Computed values

[r²SCAN] LiFeO3 (Pnna), (100) surface, 9.5 Å film (remark: not the ground state): avg. NN distance rNN = 1.796 Å, slab thickness d between the centres of the outermost atoms = 8.891 Å, smallest interatomic separation = 1.667 Å
[HSE06] Nb3WSe8, neutral W on the Nb site (site 3 of 3) in a sheet, 36-atom cell, from the pure elements (remark: doubtful: it includes the strain energy of another functional's geometry): formation energy = 1.10 eV
[HSE06] (010)-oriented ordered Tl2S0.5Se0.5 surface (C2/m, #12), 6.5 Å film (remark: doubtful: it includes the strain energy of another functional's geometry): γ_surf = 0.17 J/m2
[r²SCAN] Fe4PtPd2Ni3 (P4mm, #99): formation energy = -0.09 eV atom⁻¹
[HSE06] HfNi2Si2 (I4/mmm, #139), Sb at the Ni position, 1 in 10: density of electronic states g(E) within roughly 0.4 eV on either side of the Fermi level = 0.256 states/eV per atom
[GGA-PBEsol] Y2Au3Al4Sn (C222, #21), Hg at the Al position (site 1 of 3), 1 in 12 (remark: doubtful: it relaxed to a cell whose proportions differ from the given one's by over 8%): substitution energy E_sub = 1.22 eV
[HSE06] Pt3Ni2Al (Cmmm) (remark: doubtful: the cells may be in different spin or electronic states, so their differences needn't come from the stated change): highest spin magnetic moment among all atomic sites = 1.307 Bohr magnetons
[GGA-PBEsol] Y4N2S2Se (C2/m), (010) surface, 5.7 Å film: VBM depth below vacuum = 4.09 eV